Calculated properties

α-cristobalite SiO2(101) with 4.9 single silanols per nm², reaction O-H* + SiCl4 + pyridine → O-SiCl3* + pyridine·HCl (first ligand exchange), 1.63 nm² cell
functional: RPBE//r2SCAN+rVV10
remark: not checked against measurements
coadsorption energy of the two molecules before reaction (negative when bound): 0.04 eV
final-state energy with the by-product desorbed, referenced to the isolated reactants: -0.38 eV
E(separated products) − E(separated reactants) at the best site found: -0.40 eV
energy of reaction with all products still adsorbed, relative to the isolated reactants: -0.47 eV
energy change on desorption of the product molecule (adsorbed → gas): 0.08 eV

Cl/NH-terminated β-Si$_{3}$N$_{4}$(0001) (6.0 Cl/nm², 6.0 NH/nm²), etch step (*N)2(*NH)SiCl + HF(g) + H2O(g) → (*N)2(*NH)SiF + HCl(g) + H2O(g) (HF replacing Cl, with H2O as the proton's relay), 1.50 nm² cell
functional: r2SCAN+rVV10
remark: not checked against measurements
coadsorption energy E$_{coads}$ of both reactant molecules (negative = bound): -0.81 eV
ΣE(isolated products) − ΣE(isolated reactants): -0.63 eV
reaction energy ΔE$_{r}$ (free reactants to adsorbed products, desorption excluded): -1.34 eV
total desorption energy of the two gaseous products: 0.71 eV